the study of adsorption in HSE06+D4 (starting from r2SCAN's structures) gives the (0001) surface of Ti5Mo2Zn2C6 (R3m) (remark: on one of two sides that nearly tie) an adsorption energy of H by HSE06+D4 of -0.49 eV. r²SCAN gives CsSc4Se6 (Pmm2) a formation energy of -1.93 eV per atom.